Calculated properties

1. EtCp* + O* → cyclo[C(CH2CH2)CHCHCHCH]* + OH* on Ir(100): rev-vdW-DF2 (remark: this method missed its lab check) activation barrier from the separately adsorbed reactants 0.90 eV